When gadolinium aluminate (GdAlO₃) in R3̄c (+3% strain along [11̄00], no Poisson relaxation) is calculated with MACE-MPA-0+D3(BJ) (machine-learned potential), the total energy per atom referenced to zero strain is 10.03 meV atom⁻¹ and the σ_uniaxial (tensile > 0) is 10.03 GPa.

When Pb₅S₂Se₂Te in Amm2 is calculated with GGA-PBEsol, the average volume per atom is 29 A^3/atom.

When MnNi3 (Pm-3m) is measured, the ordered moment is 3.18 μB (for Mn, ordered alloy, average Mn moment). We ran optB88-vdW on Cu3Au-type MnNi₃ and found that its elastic constant C44 is 138.8 GPa and its maximum atom-resolved spin moment is 3.169 μB.

We ran rev-vdW-DF2 on MoReSn2S8 in Pmm2 (+0.5% uniaxial strain along [001]) and found that its lattice parameter a is 3.315 Å, its b is 11.94 Å, its cell parameter along the c axis is 6.298 Å, its mass density is 5.168 g/cc, its average nearest-neighbor distance is 2.445 Å and its smallest first-neighbour distance of rhenium is 2.388 Å.

We ran GGA-PBEsol on W2MoC3Si3 in I4mm and found that its average volume per atom is 11 A^3/atom.

When PdNi2 in P63/mmc is calculated with TPSS (remark: doubtful: it includes the strain energy of another functional's geometry), the formation energy is 0.2 eV atom⁻¹.

When SrLaInO₄ in I4mm is calculated with r²SCAN, the average volume per atom is 15 A^3/atom.

We ran GGA-PBEsol on Cr₄ZrMo₃N₈ in Cm (-2.4% strain applied along the [010] axis) and found that its average volume per atom is 9 A^3/atom.

Experimentally, MnO2 (pyrolusite, P42/mnm) has a density of 5.026 g/cm³ (specific gravity). Experimentally, MnO2 (spinel (λ), Fd-3m) has a = 8.029 Å. When spinel manganese dioxide (spin-paired calculation) is calculated with GGA-PBEsol, the lattice parameter a is 7.899 Å, the mass density is 4.686 g/cc and the average nearest-neighbor distance is 1.869 Å.

When LaYAl₂O₆ in I4̄2m (+1% strain applied along the [001] axis) is calculated with GGA-PBEsol, the average volume per atom is 10 A^3/atom.

When Pt₂GaBi in Pmmn ((001) in-plane biaxial strain of -3%, no out-of-plane cell relaxation) is calculated with SCAN, the electronic DOS in a window of about ±0.2 eV centered on the Fermi energy is 0.341 states/eV per atom.

When La2CH in R-3m is calculated with GGA-PBEsol, the ρ0λ within the basal plane is 14.64 10⁻¹⁶ Ω m² and the product of resistivity and electron mean free path along the c direction is 31.66 10⁻¹⁶ Ω m².